Calculated properties

α-quartz SiO2 (P3221), Mg on Si's site next to interstitial H, net spin 0 μB at charge +1 and 1 μB at charge 0, in a metastable form at charge +1
functional: DFT-HSE06
remark: it has rearranged away from the named sites
offset ΔQ of the potential energy curve minima for charge states +1 and 0: 10.73 amu^½ Å
peak atomic displacement for the +1/0 charge-state pair: 1.31 Å

Si3N4(0001) (β phase, NH2: 6.0 nm⁻², NH: 6.0 nm⁻²), C atom (in C10H24MoN3; bonded to 3 H and N; one of 2 alike) of the adsorbed product of the step N-H* + Mo(NtBu)2(NMe2)2 → N-Mo(NtBu)2(NMe2)* + HNMe2, surface coverage 0.67 nm⁻²
functional: HSE06 ΔSCF on r2SCAN+rVV10 geometries
remark: not checked against measurements; the product may have lower forms
core-level C 1s binding-energy shift (relative to C bonded to 3 H and N in gaseous Mo(NtBu)2(NMe2)2): -1.00 eV

one adsorbed Cu atom at a B-type step (triangular microfacet) of Cu(111) with an alternating Cu–Zn step edge
functional: transition-state theory on PBEsol with r2SCAN+rVV10's prefactor
remark: the same calculation in r2SCAN+rVV10 missed its lab check on barriers; the added element's arrangement is assumed; only a scale, as the barrier is under 3 kT
single-path rate of terrace migration by hopping at 25 °C: 2.2e+11 s⁻¹
single-path rate of terrace migration by hopping at 100 °C: 3.4e+11 s⁻¹
single-path rate of terrace migration by hopping at 250 °C: 5.6e+11 s⁻¹
single-path rate of terrace migration by hopping at 400 °C: 7.5e+11 s⁻¹

bare (100)-oriented Ge surface reconstructed into a p(2×2) pattern of tilted dimers, PH3 adsorbed, A = 1.28 nm² per cell
functional: transition-state theory on HSE06-D3(BJ)//r2SCAN+rVV10
remark: not checked against measurements
kB T² d ln k_des/dT for molecular desorption at 250 °C: 1.01 eV
lg(k_des/s⁻¹), molecular desorption, T = 150 °C: 3.3
lg(k_des/s⁻¹), molecular desorption, T = 250 °C: 5.6
lg(k_des/s⁻¹), molecular desorption, T = 350 °C: 7.1
lg(k_des/s⁻¹), molecular desorption, T = 450 °C: 8.2